Crystal; Symmetry; Case; Theory; Remark; Result
NaSrHgBi; F-43m; -1.5% isotropic strain within the (001) plane; HSE03; doubtful; direction-averaged hole mass mh (harmonic mean) 0.239 m_e
La2CdZnBi2O2; P-4m2; -; PBEsol; -; incompressibility 61 GPa
HgMg4S5; I-4; -; r2SCAN; -; median of the energy distribution of optical transitions 7.039 eV
Co2Al; P63/mmc; -; r2SCAN; -; "density of states N(E) averaged over approximately EF ± 0.2 eV 0.985 states/eV per atom; spin polarisation in the vicinity of the Fermi level -65.98 %; largest local spin magnetic moment μ_spin 1.802 μ_B"
SrIr2Si2; I4/mmm; -; HSEsol; -; density of states N(E) averaged over approximately EF ± 0.2 eV 0.203 states/eV per atom
MoPt3; Pm-3m; -; AM05; -; "density of states N(E) averaged over approximately EF ± 0.2 eV 1.273 states/eV per atom; Fermi velocity averaged over the Fermi surface 2.909 10⁵ m/s; spin polarisation in the vicinity of the Fermi level 6.03 %; largest local spin magnetic moment μ_spin 1.035 μ_B"
CoRu2Cu; P4/mmm; -; PBEsol; -; magnetic moment 0.20 Bohr magnetons per atom
TaMo2Se2Te4; P3m1; -; r²SCAN+rVV10; -; density of states N(E) averaged over approximately EF ± 0.2 eV 0.428 states/eV per atom
YAuGa; C2/m; -; SevenNet-0 (machine-learned potential); -; "Voigt–Reuss–Hill shear modulus 16.93 GPa; Hill-averaged Young's modulus 47.53 GPa; Voigt-Reuss-Hill Poisson ratio ν_VRH 0.404; longitudinal sound speed in the polycrystalline material 3.363 km s⁻¹; isotropic aggregate VS 1.349 km s⁻¹; Debye characteristic temperature from elastic data 164.4 K"
Zr2Pd2InAs; I-42d; -; HSE06; -; calculated Eg^dir 0.710 eV
Sr6IrO; P-31m; -; PBEsol; -; density of states N(E) averaged over approximately EF ± 0.2 eV 0.656 states/eV per atom
Nb2TaAl; P4/mmm; -; mBEEF; -; "density of states N(E) averaged over approximately EF ± 0.2 eV 0.655 states/eV per atom; Fermi velocity averaged over the Fermi surface 3.489 10⁵ m/s"